Calculated properties

| Formula | Case | Theory | Remark | Areal density of contacts from the film's N to the electrode's Mo [per nm²] | Shortest length of contacts from the film's N to the electrode's Mo [Å] | Mean length of contacts from the film's N to the electrode's Mo [Å] | Areal density of contacts from the film's Al to the electrode's Mo [per nm²] | Shortest length of contacts from the film's Al to the electrode's Mo [Å] | Mean length of contacts from the film's Al to the electrode's Mo [Å] |
|---|---|---|---|---|---|---|---|---|---|
| wurtzite Al0.67Sc0.33N(0001) capacitor with short-circuited Mo(110) electrodes | 8 cation planes thick, ordered alloy with zigzag chains of the rarer cation, at +1% biaxial strain, bcc Mo strained to fit the film, abrupt single-domain model, at the interface that the polarization points away from | r2SCAN+rVV10 | not checked against measurements | 18.9 | 2.06 | 2.33 | 13.0 | 2.64 | 2.90 |